Simulation summary

- Ga2Al in P4/mmm: r2SCAN+D3(BJ) DOS within ~0.2 eV of E_F 0.376 states/eV per atom, ⟨v_F⟩ 11.90 10⁵ m/s
- HfTiN2 in R-3m, (11-20) surface, 9.3 Å film: optB88-vdW DOS within ~0.2 eV of E_F 0.467 states/eV per atom